DFT results

a (111) superlattice of rock-salt MgO and ZnO (2 and 2 cation planes in turn, stress-free, space group R-3m, pseudocubic axes a ≤ b ≤ c) was studied in PBEsol on r²SCAN+rVV10 geometries (remark: not checked against measurements), where its average a-axis dynamical effective charge of magnesium equals 2.12 e, its avg. Mg Born effective charge (BEC, bb component) equals 2.12 e, its mean magnesium Born dynamical charge along c equals 2.12 e, its average a-axis dynamical effective charge of zinc equals 2.20 e, its avg. Zn Born effective charge (BEC, bb component) equals 2.20 e and its mean zinc Born dynamical charge along c equals 2.20 e.